Calculated properties

With rev-vdW-DF2, we obtain for TaAl2 (P6_422, #181) (remark: doubtful: it includes the strain energy of another functional's geometry) a heat of formation of 0.0 eV atom⁻¹. With HSE06, we obtain for HfAuCuIn (F-43m, #216) (cell parameters taken from HfPdCuIn) a DOS within ~0.2 eV of EF of 0.268 states/eV per atom.